Within r2SCAN+rVV10, SnZnO₂ (P4mm, No. 99) is found to have an electron effective mass of 0.49 m_e.